First-principles data

Q: What does r2SCAN + SOC give for CoHf6Cl15 (Im-3m)?
A: The conduction band spin splitting parameter αc is 0.00 eV Å.